Calculated properties

[DFT (PBE)] PdFe intermetallic (space group R-3m) (remark: not the ground state; doubtful: it includes the strain energy of another functional's geometry): formation energy = 0.09 eV/atom
[DFT (PBEsol)] HfNbTi₂O₈ (hafnium niobium titanium oxide) (space group Cm): formation energy = -3.08 eV/atom
[PET-MAD-S 1.6 (machine-learned potential)] Cu2SbCl (space group P3m1) (remark: doubtful: it includes the strain energy of another functional's geometry): formation energy = -0.10 eV/atom
[LAK] BaPbF₄ (barium lead fluoride) (space group P4/nmm) (remark: doubtful: it includes the strain energy of another functional's geometry): formation energy = -3.51 eV/atom
[DFT-LDA] Zn₂GaAl₃O₈ (zinc gallium aluminum oxide) (space group Cm) (remark: doubtful: it includes the strain energy of another functional's geometry): formation energy = -2.55 eV/atom
[rev-vdW-DF2] ZrSi₃C₂Ge₂ (space group P3m1): formation energy = 0.11 eV/atom
[optB88-vdW] ZrMoN₂ (zirconium molybdenum nitride) (space group R-3m): formation energy = -1.37 eV/atom
[DFT (PBEsol)] RhCo₄ intermetallic (space group I4/mmm): formation energy = 0.07 eV/atom